rev-vdW-DF2 on r2SCAN+rVV10 geometries run on a-SiO2 with a low mass density, one He atom (remark: not checked against measurements; the glass is a bond-switching model) finished: solution energy at the most stable site (relative to the free gas, negative if bound, median of 5 cells) = -0.05 eV
PBE0-D3(BJ) on r2SCAN+rVV10 geometries run on SiOCN glass (H atomic fraction 11%, model stoichiometry Si40O40N18C10H14), one Ar atom (remark: not checked against measurements; the glass is a bond-switching model) finished: solution energy at the most stable site (relative to the free gas, negative if bound, median of 5 cells) = -0.27 eV
r2SCAN+rVV10 run on porous OSG (SiCOH) with CH3/Si = 2/3 (Si27C18O45H54 cell), one HF molecule (remark: not checked against measurements; the glass is a bond-switching model) finished: solution energy at the most stable site (relative to the free gas, negative if bound, median of 5 cells) = -0.51 eV, dissolution energy at the most favorable site including zero-point energy (referenced to the free gas, negative for binding, median across 5 cells) = -0.44 eV
r2SCAN+rVV10 run on Si36N22C28H54 model of a-SiCN:H at 39 at% H, one CO molecule (remark: not checked against measurements; the glass is a bond-switching model; for the intact gas, which may also react with the glass) finished: solution energy at the most stable site (relative to the free gas, negative if bound, median of 5 cells) = -0.28 eV, dissolution energy at the most favorable site including zero-point energy (referenced to the free gas, negative for binding, median across 5 cells) = -0.26 eV